Simulation summary

HSE06 gives trigonal CsTl2F3 [P3_1, No. 144] a calculated VBM–CBM gap of 4.59 eV. PBE predicts that orthorhombic MgBeF4 [Cmcm, No. 63] has a volumetric mass density of 2.70 g/cc and a cohesion energy of 4.99 eV atom⁻¹. r²SCAN+rVV10 predicts that tetragonal RbAgScF6 [I-4m2, No. 119] (remark: the magnetic order is undecided) has a maximum on-site magnetic moment of 0.63 μB, a μ_0M_s of 0.08 T and an energy gain of the FM state over the most stable alternative spin configuration of 0.0 meV per magnetic atom. HSE06 gives orthorhombic SrHf2O4F2 [Pbcn, No. 60] a calculated VBM–CBM gap of 6.89 eV.